Computed values

the reaction C6H6* → cyclo[CCHCHCHCHCH]* + H* on Mo(111) was studied in RPBE//rev-vdW-DF2, where its barrier height from the adsorbed reactant to the transition state equals 1.01 eV and its energy of the activated complex relative to the reactant in the gas phase equals 0.58 eV.
the reaction Ti(CH3CH(CH2)O)(CH3CH(CH3)O)* → Ti(CH3CH(CH3)O)* + CH3CH(CH2)O* on Si/Ti-terminated C54-TiSi2(131) (axes a < b < c) was studied in optB88-vdW//rev-vdW-DF2 (remark: the same calculation in rev-vdW-DF2 missed its lab check; the barrier may be too low, as DFT didn't follow the whole path), where its barrier height from the adsorbed reactant to the transition state equals 1.58 eV.
the elementary step Ti(NH2)Cl* → Ti(NH)Cl* + H* at the N/Ti-terminated (100) surface of TiN was studied in rev-vdW-DF2 (remark: this method missed its lab check; the barrier may be too low, as DFT didn't follow the whole path), where its barrier height from the adsorbed reactant to the transition state equals 0.79 eV.
Within RPBE//rev-vdW-DF2, the reaction (CH3)3CNH2* → CH3C(CH2)(CH3)NH2* + H* on Ru(0001) precovered with 1.9 (EtCp) per nm² (1.59 nm² cell) (remark: the reactant is unbound in this method, so this means little) is found to have a barrier height from the adsorbed reactant to the transition state of 0.95 eV.